Computed values

Formula; Symmetry; Functional; Result
CeO4Th; P4/mmm; DFT-r2SCAN; "theoretical density 8.60 g cm⁻³; energy relative to competing phases 9 meV atom⁻¹; atomization energy per atom 7.49 eV atom⁻¹"
F6SrTh; C2/m; DFT-r2SCAN; "theoretical density 6.64 g cm⁻³; energy relative to competing phases -20 meV atom⁻¹; atomization energy per atom 6.03 eV atom⁻¹"
NaLuO2; C2/c; DFT-r2SCAN; "theoretical density 7.42 g cm⁻³; energy relative to competing phases -144 meV atom⁻¹; atomization energy per atom 5.81 eV atom⁻¹"
Ce4Ni15Al5; P2/m; DFT-r2SCAN; "theoretical density 7.60 g cm⁻³; energy relative to competing phases 20 meV atom⁻¹; atomization energy per atom 4.79 eV atom⁻¹; D(EF) 1.01 per eV per atom"